Calculated properties

cubic LiCl(100) grown on tetragonal Cu2ZnGeS4(001) by r2SCAN+rVV10 with HSE06 band edges => valence offset (film less substrate) -3.22 eV, conduction offset (film less substrate) 3.01 eV